Simulation summary

DFT-r2SCAN run on (111) Mg2Cu surface in #70 finished: work function = 3.6 eV
r²SCAN+rVV10 run on Tb2Se3 in #70 finished: ρ_calc = 6.38 g/cc
r²SCANh run on AgZn7Ta16O48 in #8 (remark: the magnetic order is undecided) finished: magnetic moment per atom = 0.0 μ_B/atom
DFT-r2SCAN run on KTl3Bi2O2(BO3)2 in #1 finished: modulus of rigidity (G) = 11 GPa, Young's modulus of elasticity = 29 GPa